{"compound": "Hf3PtAl3Ge2", "space_group": "P-62m", "system": "(10-10) surface, 11.7 Å film", "method": "DFT (r2SCAN)", "work function Φ [eV]": 3.70}
{"compound": "TiNiCu₂", "system": "(010) film, thickness: approx. 8 Å, indexing: ordered cell, substitution: Ag for outermost Cu", "method": "hybrid DFT (HSE06)", "work function Φ [eV]": 4.14}
{"compound": "Y₃Co₂Sn₃", "space_group": "C2/m", "system": "(010) face, film thickness 4.3 Å", "method": "DFT (r2SCAN)", "work function Φ [eV]": 4.13}
{"compound": "Co2GaAl", "system": "(110) film, about 8 Å thick, with Hf for the outermost Al", "method": "hybrid DFT (HSE06)", "work function Φ [eV]": 4.35}